Calculations on Zn2TaN3 (space group C2/m, no. 12) with GGA-PBEsol yield an average volume per atom of 10 Å3/atom. Calculations on CaPtAs (space group P-6m2, no. 187) with r2SCAN+SOC yield a density of states within about 0.2 eV of the Fermi energy of 0.519 states/eV per atom. Calculations on a neutral Ba-on-Al antisite in BaMnAl3 (space group Pm-3m, no. 221) (40-atom supercell, referenced to the pure elements) with rMS-RPBEl (remark: doubtful: it includes the strain energy of another functional's geometry) yield a ΔEf of 2.6 eV. Calculations on O-site N (site 4 of 8) in Hf3TiO8 (space group Pm, no. 6) (1-in-32 replacement) with HSE yield a calculated largest spacing between adjacent energy levels near the Fermi level of 2.378 eV, a calculated energy of the lowest unoccupied state relative to the highest occupied state of 2.378 eV, a cell spin magnetic moment of 1 μB and a maximum local spin moment of 0.705 μB. Calculations on Ga substituting for Cr in Cu2CoCrO4 (space group C2/m) (1 in 4) with sX-LDA yield a calculated largest spacing between adjacent energy levels near the Fermi level of 3.420 eV, a calculated energy of the lowest unoccupied state relative to the highest occupied state of 3.420 eV, a cell spin magnetic moment of 3 μB and a maximum local spin moment of 3.096 μB. Calculations on TaCoGe (space group Pnma) with PET-OMat-S (machine-learned potential) yield an average volume per atom of 14 Å3/atom. With r²SCAN, we obtain for Se-site S (6-fold site) in Y4Se3O2 (space group C2/m, no. 12) (1-in-9 replacement) a substitution energy of -0.7 eV. With HLE17, we obtain for Mg2NbAs3 (space group Cmc21, no. 36) a power reflection coefficient at 589 nm of 42.45 %, a refractive index at a wavelength of 589 nm of 2.787, an Im(ñ) at 589 nm of 2.243, a refractive index at a wavelength of 193 nm of 1.654 and an Im(ñ) at 193 nm of 1.935. With r²SCAN, we obtain for the (110) Y2Pt6Si surface (space group C2/m, no. 12) (9.5 Å slab) an average distance from each atom to its closest neighbor of 2.513 angstrom, a film thickness measured between the outermost atomic centers of 8.382 angstrom and a closest atom–atom distance of 2.351 angstrom. Calculations on Co8Sn (space group I4/mmm, no. 139) with r2SCAN+rVV10 yield a density of states within about 0.2 eV of the Fermi energy of 0.621 states/eV per atom, a spin polarisation near the Fermi level of -53.69 % and a maximum local spin moment of 1.879 μB. Calculations on K substituting for Li (site 2 of 2) in hexagonal LiO (space group P63/mmc) (1 in 16) with GGA-PBEsol yield a substitution energy of 3.7 eV. Calculations on a thin film exposing the (11-20) face of In4P3Sb (film thickness ~11 Å, {110}-oriented with respect to the parent cubic axes, As in place of the outermost Sb) with HSE yield an IP of 5.3 eV.